First-principles data

| compound | space group | case | functional | remark | result |
|---|---|---|---|---|---|
| In3Al2As5 | C2/m | neutral vacant In site (site 2 of 2), periodic cell with 30 atoms | HSE06 | - | DOS within ~0.4 eV of EF 0.425 states/eV per atom |
| Mg2Sc3Ag3 | P-1 | neutral Ag-on-Sc antisite (next to 6 Ag, 4 Mg and 4 Sc), 32-atom cell, from the pure elements | WC | doubtful: it includes the strain energy of another functional's geometry | energy of formation 0.33 eV |
| Sr2PtZn | P21/m | (010) surface, 6.6 Å film | BEEF-vdW | doubtful: it includes the strain energy of another functional's geometry | surface formation energy 0.59 J/m2 |
| Mg2Zn5Hg3S6Se4 | C2 | - | PET-OMat-S (machine-learned potential) | - | isotropic shear modulus μ (Hill approximation) 21.74 GPa; VRH Young's modulus 57.56 GPa; frequency of the highest optical mode at Γ in the computed cell 323.7 cm⁻¹; enthalpy of mixing ΔH_mix from the I-4m2 end members MgZn4S3Se2 and MgHg4S3Se2 2.635 meV atom⁻¹; isotropic Poisson ratio (VRH) 0.324; longitudinal acoustic velocity (polycrystalline average) 4.028 km/s |
| Y2NiSi3 | P6/mmm | neutral B interstitial, relative to the pure elements, supercell of 24 atoms | PBEsol | - | energy of formation 1.08 eV |
| HfZrMoIr | F-43m | (1 1 0)-oriented surface, 6.9-Å-thick slab | HSE06 | - | vacuum work function 4.34 eV |
| RbIn4I5 | - | slab model of the (100) surface, ~11 Å slab cut parallel to {310} of the cubic parent structure, with Li occupying the outermost In sites | mTASK | - | calculated energy gap 3.56 eV |
| TiTa2Mo6 | P-31m | (11-20)-oriented surface, 7.7-Å-thick slab | PBEsol | - | surface formation energy 3.21 J/m2 |
| Mg7NiO8 | P4/mmm | neutral vacant O site (site 3 of 4), periodic cell with 32 atoms | r2SCAN+rVV10 | - | net magnetic moment of the simulation cell (spin only) 4 Bohr magnetons; maximum spin magnetic moment on a single atom 1.680 Bohr magnetons |
| In2Al3O8 | C2/m | - | r2SCAN | - | average distance between In and its 4 nearest neighbours 2.144 Å |
| WMo | Amm2 | (010) surface, 6.7 Å film | EAM (force field) | - | surface formation energy 2.38 J/m2 |
| IrCo2Ni | - | slab model of the (11-20) surface, about 8 Å thick, with rhodium in place of the outermost cobalt | r2SCAN | doubtful: this method may have relaxed the cell to another structure than the given one | vacuum work function 4.52 eV |
| Co2Ni | I4/mmm | - | r2SCAN | - | atomic volume 10.7 Å^3/atom |
| NaBC | P-6m2 | - | LDA | - | calculated E_LUMO − E_HOMO 0.112 eV |
| SrPt2In3 | Cmcm | - | HSE06 | - | calculated energy gap 0.00 eV |
| LaGa2Si2 | P-3m1 | - | PET-OMAD-S (machine-learned potential) | - | isotropic shear modulus μ (Hill approximation) 26.58 GPa; VRH Young's modulus 70.85 GPa; C11 100.7 GPa; C12 62.57 GPa; C13 48.05 GPa; C33 118.0 GPa |
| CsKRhF6 | P3m1 | - | HSE06 | - | calculated energy gap 2.25 eV |
| SrNiF6 | R-3m | (11-20)-oriented surface, 7.1-Å-thick slab | HISS | - | calculated smallest valence-to-conduction band gap at the same k-point 5.094 eV |
| BaRhPdBi2 | P21/m | - | SevenNet-0 (machine-learned potential) | without LO-TO splitting | highest Γ-point phonon frequency 157 cm⁻¹ |
| SnHgS2 | P-1 | (100) surface, 7.5 Å film | PBEsol | - | vacuum work function 5.01 eV |
| Hf4IrZn3 | Pmmm | neutral Ir-on-Hf antisite defect (next to 8 Zn), periodic cell with 32 atoms | r2SCAN | - | DOS within ~0.4 eV of EF 0.596 states/eV per atom |
| HfZr2S3Se3 | Cm | 2D sheet, 2-layer stack | TASK | doubtful | ionization potential (IP) 6.21 eV |
| CaCu12 | C2/m | neutral vacant Cu site (site 2 of 3), periodic cell with 26 atoms | HSE06 | - | DOS within ~0.4 eV of EF 0.233 states/eV per atom |
| BaCuSbSe3 | P21/m | - | MACE-MPA-0 (machine-learned potential) | without LO-TO splitting | highest Γ-point phonon frequency 174 cm⁻¹ |